{"compound": "first intermediate in the cleavage of the Si–Ge bond of the SiGe cluster model SiF3-GeH3 by HF2⁻ in water", "system": "3 further explicit waters, etchant at 1 mol/L, associative path; at this point: adduct", "method": "ωB97M-V/SMD//B3LYP-D4", "Si-Ge Wiberg bond order (bond to the leaving group)": 0.88, "intrinsic atomic orbital charge on the central Si [e]": 1.72, "intrinsic atomic orbital charge on the leaving Ge [e]": 0.11}
{"compound": "clean Al(111)", "system": "Mo atom (in MoO2; bonded to 2 O, and to 9 Al of the surface) of the adsorbed product of the step MoO2Cl* → MoO2* + Cl* (earlier: MoO2Cl2 dissociates at its bond to Cl), surface coverage 0.91 nm⁻²", "method": "r2SCAN ΔSCF on r2SCAN+rVV10 geometries", "remark": "not checked against measurements; the product may have lower forms; less sure for a transition metal in a compound", "core-level Mo 3d5/2 binding-energy shift (relative to Mo bonded to 2 O and 2 Cl in gaseous MoO2Cl2, after adding the adsorbate-free surface's work function) [eV]": -8.20, "initial-state part of the Mo 3d5/2 shift (relative to Mo bonded to 2 O and 2 Cl in gaseous MoO2Cl2, after adding the adsorbate-free surface's work function) [eV]": -4.12, "final-state (screening) part of the Mo 3d5/2 shift (relative to Mo bonded to 2 O and 2 Cl in gaseous MoO2Cl2, after adding the adsorbate-free surface's work function) [eV]": -4.08}
{"compound": "a-InGaZnO (In:Ga:Zn = 1:3:2)", "system": "O atom (bonded to 2 Ga and 2 Zn; 3.30 Å from the defect) at an O vacancy holding two H (charge 0; as two H on metals; the missing O was bonded to 2 In and 1 Ga; nearest metals In at 1.8 Å, Ga at 1.8 Å, In at 2.3 Å, Ga at 3.1 Å and Ga at 3.2 Å)", "method": "LAK on r2SCAN geometries", "remark": "such values missed their lab check; a learned potential made the glass", "quadrupole coupling C_Q of ¹⁷O [MHz]": -2.06}
{"compound": "wurtzite AlN", "system": "substitutional phosphorus on the nitrogen site, neutral defect, directionally averaged", "method": "PBEsol (partly with r2SCAN force constants) + T-matrix and Boltzmann transport", "remark": "the same calculation in r2SCAN missed its lab check", "lattice thermal conductivity at 300 K (1e17 defects/cm³) [W/(m K)]": 312, "lattice thermal conductivity at 300 K (1e18 defects/cm³) [W/(m K)]": 307, "lattice thermal conductivity at 300 K (1e19 defects/cm³) [W/(m K)]": 270, "lattice thermal conductivity at 300 K (1e20 defects/cm³) [W/(m K)]": 163, "lattice thermal conductivity at 300 K (1e21 defects/cm³) [W/(m K)]": 66.4}
{"compound": "unpassivated Si(111)-2×2 surface with silicon adatoms", "system": "neutral C atom on Si's site, surface supercell of 1.54 nm²", "method": "r2SCAN+rVV10", "remark": "this method missed its lab check", "segregation energy from the sixth atomic layer to an adatom's place (negative if favourable) [eV]": 1.46, "segregation energy from the sixth atomic layer to the top atomic layer (a site that bears an adatom) (negative if favourable) [eV]": 0.91, "segregation energy from the sixth atomic layer to the top atomic layer (a threefold site) (negative if favourable) [eV]": -0.61, "segregation energy from the sixth atomic layer to the second atomic layer (negative if favourable) [eV]": -0.25, "segregation energy from the sixth atomic layer to the third atomic layer (negative if favourable) [eV]": -0.24}
{"compound": "gaseous BiH2(OEt)", "method": "PBE0-D3(BJ)", "dipole moment [D]": 1.47, "HOMO energy [eV]": -7.41, "calculated HOMO-LUMO gap [eV]": 6.22, "zero-point energy [kJ/mol]": 215.7, "standard entropy at 298 K [J/(mol K)]": 347, "harmonic wavenumber of the strongest infrared band [cm-1]": 1782}
{"compound": "gaseous WCpH2⁻", "system": "triplet, anion of: (cyclopentadienyl)dihydridotungsten", "method": "ωB97M-V//ωB97X-D3(BJ)", "remark": "the singlet is spin-contaminated, so the true gap may differ much", "electronic energy of the singlet relative to the triplet [eV]": 0.22}
{"compound": "bilayer PtSe2 stacked AbC AcB with one layer rotated in plane by 180°", "system": "compressed along the stacking direction at 8 GPa, stacking written bottom first, anions in caps", "method": "r2SCAN+rVV10", "remark": "not checked against measurements", "valence band maximum relative to the vacuum above (at 0.17 of the way from Γ to K) [eV]": -4.977, "share of the valence band maximum on layer 1 from the bottom [%]": 53, "share of the valence band maximum on layer 2 from the bottom [%]": 47, "conduction band minimum relative to the vacuum above (at 0.50 of the way from Γ to M) [eV]": -4.496, "share of the conduction band minimum on layer 1 from the bottom [%]": 45, "share of the conduction band minimum on layer 2 from the bottom [%]": 55}
{"compound": "scission of surface-bound CCCCC into surface-bound CCCC and a carbon adatom on Mo(321)", "method": "RPBE//rev-vdW-DF2", "activation barrier from the adsorbed reactant [eV]": 0.73}
{"compound": "bare rutile SnO2(110)", "system": "ordered monolayer of the thiol C18H38S (R-SH → RS* + H*, R = octadecyl, H* on a surface anion), 3.11 molecules per nm², 2 per cell", "method": "BEEF-vdW on rev-vdW-DF2 geometries", "remark": "not checked against measurements; sensitive to the slab's thickness", "reaction energy per molecule (from the uncoated surface and the gas, negative if favourable) [eV]": -2.40}
{"compound": "single Re adatom on freestanding single-layer h-BN with an N-centred tetravacancy (central N and its three neighbours removed)", "method": "RPBE on r2SCAN+rVV10 geometries", "remark": "the same calculation in r2SCAN+rVV10 missed its lab check", "energy relative to an adatom on the pristine sheet (at its deepest site) [eV]": -8.43}
{"compound": "wurtzite GaN", "space_group": "P63mc, hexagonal", "system": "interstitial iron", "method": "DD-RSH-CAM", "distance from the Fe atom to its nearest neighbour, N (charge +3) [Å]": 1.94, "distance from the Fe atom to its nearest neighbour, N (charge +2) [Å]": 1.99, "distance from the Fe atom to its nearest neighbour, N (charge +1) [Å]": 2.11}
{"compound": "a-InGaZnO (In:Ga:Zn = 3:1:1)", "system": "In atom (bonded to 5 O at 2.11 to 2.23 Å), melt-quench model no. 3, without defects", "method": "HSE06 on r2SCAN geometries", "remark": "such values missed their lab check, which had only other elements; a learned potential made the glass", "quadrupole coupling C_Q of ¹¹⁵In [MHz]": 191}
{"compound": "reaction Ru(dmbd)* → Ru(CH3C(CH2)C(CH2)CH2)* + H* on Ru/Si-terminated CsCl-type RuSi(110)", "system": "dmbd: 2,3-dimethylbutadiene", "method": "optB88-vdW//rev-vdW-DF2", "remark": "this method puts whole depositions too far uphill", "reaction energy (each species adsorbed separately) [eV]": 0.50}
{"compound": "a-InGaZnO (In:Ga:Zn = 2:1:2)", "system": "O atom (bonded to 2 In, 1 Ga and 1 Zn; to 2 In and 1 Ga without the defect; 3.84 Å from the defect) at interstitial H (charge -1; as a hydroxyl; nearest metals Ga at 2.3 Å, In at 2.4 Å, Zn at 2.7 Å, In at 2.7 Å and Zn at 2.8 Å)", "method": "r²SCAN", "remark": "not checked against measurements; a learned potential made the glass; it may ionize in a larger cell; metals trap two of the electrons, and in HSE06 such forms are almost never as stable as charge +1; without the cell's charged background, about 0.2 eV higher per unit of positive charge; with the core hole its sign may differ", "initial-state O 1s binding-energy shift (relative to its element's mean in the defect-free film) [eV]": 0.02, "initial-state O 1s binding-energy shift (relative to the same atom without the defect) [eV]": -0.48}
{"compound": "amorphous-phase InGaZnO4", "system": "In atom (bonded to 6 O at 2.07 to 2.41 Å), melt-quench model no. 1, without defects", "method": "r2SCAN with semicore states", "remark": "such values missed their lab check, which had only other elements; a learned potential made the glass", "quadrupole coupling C_Q of ¹¹⁵In [MHz]": 292}